BEEF-vdW run on Sc5ZrP6(010) slab (space group #12), 11.1 Å film (remark: doubtful: it includes the strain energy of another functional's geometry) finished: E_surf = 1.54 J m-2
GGA-PBEsol run on PtPd5(11-20) slab (space group #187), 8.2 Å film finished: E_surf = 2.02 J m-2
GGA-PBEsol run on Zr4TiZn(101) slab (space group #123), 6.0 Å film finished: E_surf = 1.96 J m-2
LDA run on Y8FeGa2(110) slab (space group #12), 9.5 Å film (remark: doubtful: it includes the strain energy of another functional's geometry) finished: E_surf = 1.13 J m-2
HSE run on WNi2Cu(110) slab (space group #123), 7.5 Å film (remark: doubtful: it includes the strain energy of another functional's geometry) finished: E_surf = 2.46 J m-2
r²SCAN run on TiTaC2(10-10) slab (space group #164), 3.6 Å film finished: E_surf = 3.04 J m-2
r²SCAN run on Mg3Y3Pt2Al(10-10) slab (space group #189), 6.4 Å film finished: E_surf = 1.27 J m-2
GGA-PBEsol run on SrMn2F6(010) slab (space group #12), 4.1 Å film (remark: not the ground state) finished: E_surf = 0.35 J m-2
GGA-PBEsol run on NiBiTe(100) slab (space group #31), 11.9 Å film finished: E_surf = 0.75 J m-2
BEEF-vdW run on Mn (space group Cmcm), (001) surface, 13.1 Å film (remark: doubtful: it includes the strain energy of another functional's geometry) finished: E_surf = 3.05 J m-2
GGA-PBEsol run on Ti3PdNi2(101) slab (space group #123), 10.8 Å film finished: E_surf = 2.33 J m-2
HSE run on V2W7(10-10) slab (space group #164), 7.6 Å film (remark: doubtful: it includes the strain energy of another functional's geometry) finished: E_surf = 3.89 J m-2
EAM (force field) run on L12 AgCu3(111) slab, 4.3 Å film finished: E_surf = 1.06 J m-2
SG4 run on PtCu4Ga (space group P-3m1), (10-10) surface, 3.6 Å film (remark: doubtful: it includes the strain energy of another functional's geometry) finished: E_surf = 1.72 J m-2
r2SCAN+SOC run on Ti4NbGa3(100) slab (space group #139), 10.9 Å film (remark: doubtful: it includes the strain energy of another functional's geometry) finished: E_surf = 1.94 J m-2
r2SCAN+rVV10 run on Sc3NiCu2(010) slab (space group #65), 20.2 Å film finished: E_surf = 1.59 J m-2
MACE-MPA-0 (machine-learned potential) run on CoNiCu2(11-20) slab (space group #166), 7.4 Å film finished: E_surf = 2.01 J m-2
r²SCAN run on BaPdInSn2(100) slab (space group #107), 4.8 Å film finished: E_surf = 0.67 J m-2
HSE run on SrCoGe2(11-20) slab (space group #166), 4.0 Å film (remark: doubtful: it includes the strain energy of another functional's geometry) finished: E_surf = 0.76 J m-2
GGA-PBEsol run on α-TeO2(101) slab, 8.1 Å film finished: E_surf = 0.37 J m-2
MS0 run on TaIrO4(100) slab (space group #12), 11.9 Å film (remark: doubtful: it includes the strain energy of another functional's geometry) finished: E_surf = 1.56 J m-2
WC run on ZrCu3(0001) slab (space group #194), 6.3 Å film (remark: doubtful: it includes the strain energy of another functional's geometry) finished: E_surf = 2.14 J m-2
r²SCAN run on InGa2N2As (space group Imm2), (010) surface, 7.3 Å film finished: E_surf = 0.86 J m-2
LDA run on Sc3Ir2Sn (space group P4/mmm), (101) surface, 9.0 Å film (remark: doubtful: it includes the strain energy of another functional's geometry) finished: E_surf = 1.85 J m-2
r2SCAN+SOC run on TiV2Ru (space group F-43m), (110) surface, 8.5 Å film finished: E_surf = 2.60 J m-2
SCAN+rVV10 run on ZnAs2(001) slab (space group #96), 4.8 Å film (remark: doubtful: it includes the strain energy of another functional's geometry) finished: E_surf = 0.53 J m-2
SevenNet-0 (machine-learned potential) run on Eu2RuH6(110) slab (space group #225), 7.8 Å film finished: E_surf = 0.39 J m-2
HSE run on Zr2NiAsP (space group P63/mmc), (11-20) surface, 3.8 Å film (remark: doubtful: it includes the strain energy of another functional's geometry) finished: E_surf = 1.69 J m-2
GGA-PBEsol run on ScZr2Fe(001) slab (space group #62), 8.5 Å film finished: E_surf = 1.79 J m-2
GGA-PBEsol run on Ba2IrO4 (space group I4/mmm), (100) surface, 10.0 Å film finished: E_surf = 1.00 J m-2
HSE run on TaNbSi(110) slab (space group #69), 4.4 Å film (remark: doubtful: it includes the strain energy of another functional's geometry) finished: E_surf = 2.43 J m-2
HISS run on GeSi3C (space group R-3m), (11-20) surface, 3.6 Å film (remark: doubtful: it includes the strain energy of another functional's geometry) finished: E_surf = 1.00 J m-2